DFT results

According to rVV10, a 2D form of Hf3TiS4Se4 (space group Pm, no. 6) (2 layers) has an ionization energy of 5.85 eV.
According to r2SCAN, C incorporated on the As sublattice (C(As)) (site 6 of 6) in InAl2As3 (space group P1, no. 1) (1 in 12) has a substitution energy of 2.81 eV.
At the rev-vdW-DF2 level, Nb incorporated on the Hf sublattice (Nb(Hf)) (site 1 of 2) in Hf4C2SbAs (space group P-6m2, no. 187) (1 in 16) (remark: doubtful: it includes the strain energy of another functional's geometry) shows a substitution energy of 0.60 eV.
According to PBEsol, Hf2GaN (space group R-3m, no. 166) has an elastic constant C13 of 117.2 GPa, an elastic constant C33 of 259.1 GPa, an elastic constant C44 of 96.45 GPa, a Poisson's ratio (Hill average) of 0.267, a longitudinal speed of sound in a polycrystal of 4.897 km/s and a transverse speed of sound in a polycrystal of 2.762 km/s.
According to HSE06, a neutral C vacancy defect (Vac(C)) (next to 6 Zr) in Hf3Zr3C2N4 (space group P3m1, no. 156) (36-atom cell) has a density of states within about 0.4 eV of the Fermi level of 0.230 states/eV per atom.
According to r2SCAN, Zn incorporated on the Pd sublattice (Zn(Pd)) (site 1 of 3) in Pd4Ni2Ge2Si (space group Amm2, no. 38) (1 in 16) has a substitution energy of 0.90 eV.
At the PET-OMAD-S (machine-learned potential) level, Ba4In2Te5Se3 (space group P1, no. 1) shows an elastic Debye temperature of 149.1 K.
According to PBEsol, a (100) slab of YbGa2Al2 (space group I4/mmm, no. 139) (6.2 Å film) has a surface energy of 1.10 J/m2.
According to r2SCAN, a neutral Rb interstitial in Rb3NiF7 (space group P4/mbm) (44-atom cell) has a largest shift of a host atom of 1.119 Å.
According to r2SCAN+rVV10, FePt2Pd2Ni3 (space group P2/m, no. 10) has a calculated band gap of 0.00 eV.
According to PBEsol, Al substituting for Cd in ilmenite CdSnO3 (space group R-3) (1 in 8) has a calculated widest gap near the Fermi level of 0.990 eV and a calculated gap between filled and empty levels of 0.000 eV. In the lab, undoped CdSnO3 (ilmenite, R-3) shows a band gap of 3.07 eV.
According to PET-MAD-S 1.6 (machine-learned potential), a (10-10) slab of CaSb (space group P6_3/mmc, no. 194) (12.3 Å film) (remark: doubtful: the cells may differ in a second way, such as a distortion that only some of them made, so their differences needn't come from the stated change) has a surface energy of 0.57 J/m2.
At the PBEsol level, a neutral Te-on-Se antisite (Te(Se)) (site 2 of 3) in CdHg4Se3Te2 (space group Cm, no. 8) (30-atom cell, from the pure elements) shows a formation energy of 0.14 eV.
According to HSE06, Sb2NiCS2 (space group Cm, no. 8) has a volume of 18.8 Å³/atom.
At the HSE06 level, In incorporated on the Pd sublattice (In(Pd)) in TiPt9Pd2 (space group P4/mmm, no. 123) (1 in 4) shows a substitution energy of -1.69 eV.
At the r2SCAN+SOC level, a (010) slab of Y3Si (space group Pnma, no. 62) (13.6 Å film) shows a work function of 2.99 eV.
According to PBEsol, the (110) surface of Mg2STe (space group I-42d) (10.7 Å film) has a surface energy of 0.48 J/m2.
According to PET-OMat-S (machine-learned potential), Ag2Al3 (space group R-3m, no. 166) has a volume of 16.9 Å³/atom.
At the r2SCAN level, a (311)-oriented film of lithium oxide (Li2O) (about 14 Å thick, with Ag for the outermost Li) shows an ionization energy of 4.71 eV.
According to HISS, the (100) surface of beta-ZrSi (space group Cmcm) (11.2 Å film) has a work function of 3.99 eV.
According to MS1, I substituting for Se (next to 2 Mg) in BaCa2MgSe4 (space group Cmcm) (12.5% I) has a net spin moment of the cell of 0.966 μB and a largest spin moment on one atom of 0.065 μB.
According to SCAN, S incorporated on the Te sublattice (S(Te)) in palladium ditelluride (PdTe2) (space group Pa-3, no. 205) (1 in 16) has a calculated gap between filled and empty levels of 0.000 eV.
According to HSE06, Li3Ca3Zn5Sn (space group Imm2, no. 44) has a density of states within about 0.4 eV of the Fermi level of 0.403 states/eV per atom.
According to HSE06, a (001) slab of ZrCuGe (space group Pnma, no. 62) (11.0 Å film) has a work function of 3.29 eV.
According to r2SCAN, vanadium incorporated on the Ti sublattice in YTi2Co3 (space group P4/mmm, no. 123) (1 in 8) has a density of states within about 0.4 eV of the Fermi level of 0.508 states/eV per atom, a spin polarisation near the Fermi level of 45.34 %, a net spin moment of the cell of 9.607 μB and a largest spin moment on one atom of 1.357 μB.
According to LDA, Au substituting for Cu in chalcopyrite CuInSe2 (space group I-42d) (1 in 8) (remark: doubtful: it includes the strain energy of another functional's geometry) has a substitution energy of 0.72 eV.
According to PBEsol, Ge incorporated on the C sublattice (Ge(C)) in rock-salt tantalum carbide (1 in 27) has a density of states within about 0.4 eV of the Fermi level of 0.314 states/eV per atom.
According to HSE06, TiCu2Ge (space group P4/mmm) has a bulk modulus of 130 GPa.
At the r2SCAN+D3(BJ)-ATM+SOC level, a (001) slab of PdHg (space group P2_13, no. 198) (7.8 Å film) (remark: doubtful: it includes the strain energy of another functional's geometry) shows a surface energy of 0.97 J/m2.
At the r2SCAN level, Mg incorporated on the Al sublattice (Mg(Al)) in Li5AlS4 (space group P2_1/m, no. 11) (1 in 4) shows a substitution energy of 1.86 eV.
According to HSE06, the (110) surface of AgIn2SbTe2 (space group Cmc21) (13.7 Å film) has an ionization energy of 4.83 eV.
According to HSE06, a (11-20) slab of Ti4InC2P (space group P-6m2, no. 187) (4.7 Å film) has a work function of 3.92 eV.